Computed values

Crystal	Symmetry	Theory	Result	lab value
MnP-type MoAs	-	DFT (r2SCAN)	proportion of the positive part of the thermal expansion coefficient α at 300 K cancelled by phonons with Grüneisen parameter γ < 0, from the r2SCAN functional 0.00 %; α$_{V}$/3 at 300 K (r2SCAN, full QHA) 8.8 ppm/°C; product of the modulus of elasticity E and the squared mean coefficient of linear thermal expansion at 300 K from r²SCAN 15.8 J/(m³ K²)	-
InN	F$\bar{4}$3m, No. 216	DFT (r2SCAN)	proportion of the positive part of the thermal expansion coefficient α at 300 K cancelled by phonons with Grüneisen parameter γ < 0, from the r2SCAN functional 12 %; α$_{V}$/3 at 300 K (r2SCAN, full QHA) 3.9 ppm/°C	InN (wurtzite, P63mc): linear thermal expansion coefficient = 3.8 10⁻⁶/K (298 K)
SrRh$_{5}$As$_{2}$	Immm, No. 71	DFT (r2SCAN)	proportion of the positive part of the thermal expansion coefficient α at 300 K cancelled by phonons with Grüneisen parameter γ < 0, from the r2SCAN functional 0.00 %; α$_{V}$/3 at 300 K (r2SCAN, full QHA) 12.9 ppm/°C; CTE-mismatch stress per kelvin on a Si substrate (r2SCAN CTE) 2.26 MPa/K	-
LiAlSi	F$\bar{4}$3m, No. 216	DFT (r2SCAN)	proportion of the positive part of the thermal expansion coefficient α at 300 K cancelled by phonons with Grüneisen parameter γ < 0, from the r2SCAN functional 0.00 %; α$_{V}$/3 at 300 K (r2SCAN, full QHA) 12.2 ppm/°C	-
Zr2CuSb3	P-4m2	DFT (r2SCAN)	proportion of the positive part of the thermal expansion coefficient α at 300 K cancelled by phonons with Grüneisen parameter γ < 0, from the r2SCAN functional 0.00 %; α$_{V}$/3 at 300 K (r2SCAN, full QHA) 12.1 ppm/°C; product of the modulus of elasticity E and the squared mean coefficient of linear thermal expansion at 300 K from r²SCAN 15.9 J/(m³ K²)	-
AlB$_{2}$	P6/mmm, No. 191	DFT (r2SCAN)	proportion of the positive part of the thermal expansion coefficient α at 300 K cancelled by phonons with Grüneisen parameter γ < 0, from the r2SCAN functional 0.00 %; α$_{V}$/3 at 300 K (r2SCAN, full QHA) 10.8 ppm/°C; r2SCAN thermal pressure coefficient between 300 and 1000 K 6.96 MPa/K	-
Ti2GeC MAX phase	P63/mmc	DFT (r2SCAN)	proportion of the positive part of the thermal expansion coefficient α at 300 K cancelled by phonons with Grüneisen parameter γ < 0, from the r2SCAN functional 0.00 %; α$_{V}$/3 at 300 K (r2SCAN, full QHA) 8.4 ppm/°C	linear thermal expansion coefficient = 10.3 10⁻⁶/K (211 MAX phase, along a, high-temperature diffraction)
antiperovskite Ce$_{3}$AlN	-	DFT (r2SCAN)	proportion of the positive part of the thermal expansion coefficient α at 300 K cancelled by phonons with Grüneisen parameter γ < 0, from the r2SCAN functional 0.00 %; α$_{V}$/3 at 300 K (r2SCAN, full QHA) 9.3 ppm/°C	-
hawleyite (CdS)	-	DFT (r2SCAN)	proportion of the positive part of the thermal expansion coefficient α at 300 K cancelled by phonons with Grüneisen parameter γ < 0, from the r2SCAN functional 49 %; α$_{V}$/3 at 300 K (r2SCAN, full QHA) 4.2 ppm/°C; absolute difference between the r2SCAN mean linear thermal expansion coefficient at 300 K and 17 × 10⁻⁶/K 12.95 ppm/°C	CdS (wurtzite, P63mc): linear thermal expansion coefficient = 4 10⁻⁶/K
Ca$_{3}$MoO$_{6}$	P2$_{1}$/c, No. 14	DFT (r2SCAN)	proportion of the positive part of the thermal expansion coefficient α at 300 K cancelled by phonons with Grüneisen parameter γ < 0, from the r2SCAN functional 1 %; α$_{V}$/3 at 300 K (r2SCAN, full QHA) 10.1 ppm/°C	-
Si3C	P-4m2	DFT (r2SCAN)	proportion of the positive part of the thermal expansion coefficient α at 300 K cancelled by phonons with Grüneisen parameter γ < 0, from the r2SCAN functional 16 %; α$_{V}$/3 at 300 K (r2SCAN, full QHA) 3.0 ppm/°C; absolute difference between the r2SCAN mean linear thermal expansion coefficient at 300 K and 21 × 10⁻⁶/K 18.0 ppm/°C	-
AuBe5-type HfNi$_{5}$	-	DFT (r2SCAN)	proportion of the positive part of the thermal expansion coefficient α at 300 K cancelled by phonons with Grüneisen parameter γ < 0, from the r2SCAN functional 0.00 %; α$_{V}$/3 at 300 K (r2SCAN, full QHA) 10.9 ppm/°C	-